DFT results

formula	case	functional	remark	result
PtSeTe/Mo₀.₅W₀.₅S₂ van der Waals heterostructure	-	r2SCAN+rVV10	-	binding energy 15.97 meV/Å²; spacing 3.617 Å; interface dipole -0.105 eV
crystalline TaTl/a-HfO₂ interface, with 2 O/nm² at the interface	-	r2SCAN meta-GGA	a learned potential made the glass	work function of the parted electrode 4.426 eV; unrelaxed work of separation 2.126 J/m²
I-42d ZnSnAs2(101) on P63/mmc MoSe2(0001)	-	r2SCAN+rVV10 with HSE06 band edges	-	valence offset (film less substrate) 0.34 eV; conduction offset (film less substrate) -0.42 eV
P42/mnm MoO2(101) on F-43m AlSb(110)	-	r2SCAN+rVV10 with HSE06 band edges	this method failed a lab check: a barrier's change between two metals on one substrate	electron barrier 1.16 eV; hole barrier 0.39 eV
HfSeS on Mo0.5W0.5Se2	-	r2SCAN+rVV10 with HSE06 band edges	-	electron barrier from the lower sheet into the upper -1.018 eV
monoclinic BaBiO₃ (111) with a monoclinic CoGe (100) overlayer	-	r2SCAN+rVV10	this method failed a lab check: work of separation	work of separation 2.11 J/m²
Nb on BP(110)	-	r2SCAN with HSE06 band edges	this method failed a lab check: a barrier's change between two contacts on one III–V crystal; this method failed a lab check: a barrier's change between two nitrides or other such compounds on Si or Ge	electron barrier 1.00 eV; hole barrier 0.95 eV
BaTiO₃/LaAl₀.₅Lu₀.₅O₃ heterostructure grown on La₀.₅Bi₀.₅ScO₃(001)	-	a dielectric-dependent hybrid+SOC	this method failed a lab check: barrier for electrons	electron barrier from the first layer into the second 3.071 eV
Ta(110) on Sr-ended SrVO3(001) (cubic perovskite structure)	-	r2SCAN+rVV10	-	spacing 2.34 Å
orthorhombic LaYO₃ (100) covered by tetragonal AlInP₂ (001) [zincblende (100)]	-	r2SCAN+rVV10 with HSE06 band edges	-	valence offset (film less substrate) 2.35 eV; conduction offset (film less substrate) -1.82 eV
Re(0001) on HfSiO4(100) (zircon structure)	-	r2SCAN+rVV10 with HSE06 band edges	-	electron barrier 2.81 eV
Pt in place of Ni at the interface of NiAl(001) on GaAs(001)	1.56×10¹⁴ per cm²	r2SCAN meta-GGA	an idealized interface; this method failed its lab check on Si and Ge	electron barrier 0.43 eV; hole barrier 0.53 eV